DFT results

Within r2SCAN+rVV10, Ta(NtBu)(NEt2)3 adsorbed on bare Mo(110) (adsorbed as the whole molecule, 0.65 per square nanometre) is found to have a shortest bond from adsorbate Ta to surface Mo of 2.72 Å, a shortest bond from adsorbate C to surface Mo of 2.58 Å, a shortest bond from adsorbate N to surface Mo of 2.06 Å, a shortest bond from adsorbate H to surface Mo of 2.08 Å, a largest-magnitude change in Ta-N bond length on adsorption (signed) of 0.350 Å and a largest-magnitude change in C-N bond length on adsorption (signed) of 0.056 Å.